r2SCAN+rVV10 shifted to the HSE06 gap run on GaTeI (space group Pmn2_1) finished: refractive index na at 589 nm = 2.90, RI at 589 nm (along b) = 2.76, refractive index along the c axis at 589 nm = 2.88
GW (G0W0@r2SCAN) run on antifluorite dipotassium monosulfide finished: calculated band gap = 4.37 eV
HSE06 hybrid DFT run on potassium molybdenum oxide (KMo5O13) (space group P2_1) finished: max. abs. magnetic moment per Mo atom (within atomic spheres) = 0.95 μ_B
r2SCAN meta-GGA run on Mg5ZnIn intermetallic (space group P4/mmm) finished: Re(ε) at 633 nm = -27, ε2 at 633 nm = 18
r2SCAN meta-GGA run on CaYCu intermetallic (space group I4mm) finished: imaginary part of the dielectric constant due to interband transitions at 3 eV = 4.5, imaginary part of the dielectric constant due to interband transitions at 5 eV = 4.8
r2SCAN+rVV10 run on calcium tin selenide (CaSnSe2) (space group P4/mmm) finished: absorptance averaged over the solar spectrum in the opaque limit = 55 %, luminous transmittance of a 10 nm thick film = 24 %, hyperbolic bandwidth = 0.00 eV, absorptive part ε2 of the interband dielectric function averaged from 800 to 2500 nm = 9.6
HSE06 hybrid DFT run on magnesium vanadium oxide (MgV8O20) (space group Pm) finished: max. abs. magnetic moment per V atom (within atomic spheres) = 0.68 μ_B, max. abs. magnetic moment per O atom (within atomic spheres) = 0.10 μ_B
r2SCAN meta-GGA run on sodium lanthanum niobium oxide (NaLaNb4O12) (space group I4/mmm) finished: average volume per atom = 13.6 A^3/atom
r2SCAN+U run on CaMnB2O5 (space group P2_1/c) finished: B0 = 105 GPa
r2SCAN meta-GGA run on SrMgSn(PO4)2 (space group P-1) finished: electron mass 5° off the a-axis = 0.88 m_0, conduction-band effective mass at 8° to the b direction = 9.2 m_0, conduction-band effective mass at 8° from the normal to the (001) plane = 29 m_0
r2SCAN+U run on CaV2(HPO4)(PO4)2 (space group P2_1/c) finished: net magnetic moment μ = 0.00 μ_B/atom
r2SCAN+rVV10 run on C9H20N2O4 (space group Cmc2_1) finished: average Bader volume of C = 8.1 Å³, average Bader volume of H = 5.8 Å³, average Bader volume of O = 16.3 Å³, average Bader volume of N = 7.8 Å³